First-principles data

When Cl substituting for Se in Li3TaSSe3 (R3m) (1 in 12) is calculated with DD-r²SCANH, the computed E_gap (HOMO-LUMO) is 3.023 eV, the total spin magnetic moment of the cell is 1 μB and the largest atomic spin magnetic moment is 0.617 μB.
We ran HSE06@PBE on N-site Si (site 2 of 2) in Mg2SrN2 (P4mm, No. 99) (1 in 16) and found that its computed E_gap (HOMO-LUMO) is 0.766 eV, its total spin magnetic moment of the cell is 1 μB and its largest atomic spin magnetic moment is 0.163 μB.
We ran HSE06 hybrid DFT on neutral Mg on the Ni site in NiMgF5 (C2/c, No. 15) (28-atom cell) (remark: not the ground state) and found that its computed E_gap (HOMO-LUMO) is 0.372 eV, its total spin magnetic moment of the cell is 2 μB and its largest atomic spin magnetic moment is 0.729 μB.
We ran HISS on a neutral Ca vacancy (5-fold site) in Ca4ZnSn2 (R-3m) (28-atom cell) and found that its computed E_gap (HOMO-LUMO) is 0.000 eV.
When Si-site Sb in orthorhombic SiSe2 (Ibam, No. 72) (1 in 16) is calculated with B3LYP, the computed E_gap (HOMO-LUMO) is 1.323 eV, the total spin magnetic moment of the cell is 1 μB and the largest atomic spin magnetic moment is 0.215 μB.
We ran r²SCANh on In-site Pb (site 2 of 3) in AlGa4In3N8 (R3m, No. 160) (1 in 9) and found that its computed E_gap (HOMO-LUMO) is 0.000 eV.
When a neutral vacant In site (next to 3 As and 1 Sb) in In8PAs6Sb (Fmm2, No. 42) (32-atom cell) is calculated with r2SCAN meta-GGA, the computed E_gap (HOMO-LUMO) is 0.000 eV.
When Ru substituting for Cu in chalcopyrite CuBSe2 (I-42d) (1 in 8) is calculated with DFT (PBEsol), the computed E_gap (HOMO-LUMO) is 0.000 eV.
When AlGa3N2P2 (P3m1, No. 156) is calculated with DFT-LDA, the computed E_gap (HOMO-LUMO) is 0.000 eV.
We ran HSE06 hybrid DFT on Hg4SSe2Te (P1, No. 1) and found that its computed E_gap (HOMO-LUMO) is 0.000 eV.
When a neutral vacant N site (site 2 of 2) in Al2NP (P3m1, No. 156) (32-atom cell) is calculated with HSE06 hybrid DFT, the computed E_gap (HOMO-LUMO) is 0.000 eV.
When a neutral vacant O site (site 1 of 4) in V3MgO4F4 (Pm, No. 6) (24-atom cell) is calculated with MS-B86bl, the computed E_gap (HOMO-LUMO) is 0.000 eV.
When a 2D sheet of MnS2 is calculated with DFT (PBEsol), the computed E_gap (HOMO-LUMO) is 0.030 eV.
When Hg7Se2Te5 (Cm, No. 8) is calculated with DFT (PBEsol), the computed E_gap (HOMO-LUMO) is 0.000 eV.
We ran HSE06 hybrid DFT on neutral interstitial Hg in Hg6CdBeSe8 (P-42m, No. 111) (32-atom cell) and found that its computed E_gap (HOMO-LUMO) is 0.112 eV.
We ran DSH on Ge-site Bi in GeF2 (P212121, No. 19) (1 in 8) and found that its computed E_gap (HOMO-LUMO) is 3.297 eV, its total spin magnetic moment of the cell is 1 μB and its largest atomic spin magnetic moment is 0.281 μB.
We ran HSE06 hybrid DFT on neutral Ta on the P site (site 2 of 2) in ordered Ta0.5Nb0.5P (Pc, No. 7) (32-atom cell) and found that its computed E_gap (HOMO-LUMO) is 0.000 eV.
We ran DFT (PBEsol) on O-site P (site 1 of 3) in ZnMg5O6 (P-4m2, No. 115) (1 in 12) and found that its computed E_gap (HOMO-LUMO) is 0.248 eV.
When O-site Cl in RhTaBaO6 (P312, No. 149) (16.7% Cl) is calculated with HSE06 hybrid DFT, the computed E_gap (HOMO-LUMO) is 1.766 eV, the total spin magnetic moment of the cell is 1 μB and the largest atomic spin magnetic moment is 0.584 μB.
We ran DFT-LDA on In-site Sn (next to 4 As) in ordered InAs0.75Sb0.25 (Pmm2, No. 25) (1 in 16) and found that its computed E_gap (HOMO-LUMO) is 0.000 eV.
When Br-site Se in ScRb3Br6 (R-3, No. 148) (1 in 18) is calculated with DD-RSH-CAM, the computed E_gap (HOMO-LUMO) is 3.714 eV, the total spin magnetic moment of the cell is 1 μB and the largest atomic spin magnetic moment is 0.542 μB.
When Si-site Mn (site 4 of 5) in Sn7Si5 (Pm, No. 6) (1 in 10) is calculated with r²SCAN+rVV10 (remark: doubtful: the moment doesn't fit the electron count, so bands are partly filled on this k-mesh), the computed E_gap (HOMO-LUMO) is 0.000 eV.
When neutral C on the N site in a sheet of CuNiC4N4 (20-atom cell) is calculated with N12-SX, the computed E_gap (HOMO-LUMO) is 1.659 eV, the total spin magnetic moment of the cell is 1 μB and the largest atomic spin magnetic moment is 0.724 μB.
We ran r²SCAN+D3(BJ)-ATM+SOC on a neutral Sb vacancy in ScSbTe (I4/mmm) (30-atom cell) and found that its computed E_gap (HOMO-LUMO) is 0.000 eV.
When Mo-site Ta (next to 3 S and 3 Se) in Mo2WS3Se3 (P3m1, No. 156) (1 in 8) is calculated with r²SCAN+D3(BJ), the computed E_gap (HOMO-LUMO) is 0.000 eV.
We ran r2SCAN meta-GGA on P-site Ge (site 3 of 4) in In4P2AsSb (Cm, No. 8) (1 in 8) and found that its computed E_gap (HOMO-LUMO) is 0.000 eV.
We ran r2SCAN meta-GGA on ordered In0.375Ga0.625Sb (Pmm2, No. 25) and found that its computed E_gap (HOMO-LUMO) is 0.042 eV.
We ran r²SCAN+rVV10 on BiTl2AsTe4 (P2/m, No. 10) and found that its computed E_gap (HOMO-LUMO) is 0.174 eV.
When a neutral vacant As site (site 3 of 4) in AlGa5N2As4 (P3m1, No. 156) (48-atom cell) is calculated with r²SCAN-L, the computed E_gap (HOMO-LUMO) is 0.000 eV.
We ran N12 on Te-site Sb (site 2 of 5) in Sn3Ge5S3Te5 (Pm, No. 6) (10% Sb) and found that its computed E_gap (HOMO-LUMO) is 0.000 eV.
When F-site S (2-fold site) in Zn2SiF8 (C2/m, No. 12) (1 in 24) is calculated with DD-RSH-CAM, the computed E_gap (HOMO-LUMO) is 6.262 eV, the total spin magnetic moment of the cell is 1 μB and the largest atomic spin magnetic moment is 0.578 μB.
When Mg2ZnSb2 (P3m1) is calculated with PBEsol+D3(BJ), the computed E_gap (HOMO-LUMO) is 0.000 eV.